Computed values

## amorphous InGaZnO4, Zn atom (bonded to 4 O; 3.46 Å from the defect) at an O vacancy (charge +2; the missing O was bonded to 1 In and 2 Ga; nearest metals In at 2.1 Å, Ga at 2.6 Å, Ga at 2.7 Å, Ga at 2.8 Å and Zn at 3.0 Å)
r2SCAN results
remark: not checked against measurements; a learned potential made the glass; includes a lasting rearrangement of the glass; without the cell's charged background, about 0.2 eV higher per unit of positive charge; with the core hole its sign may differ
initial-state Zn 1s binding-energy shift (relative to its element's mean in the defect-free film): 0.18 eV
initial-state Zn 1s binding-energy shift (relative to the same atom without the defect): -0.03 eV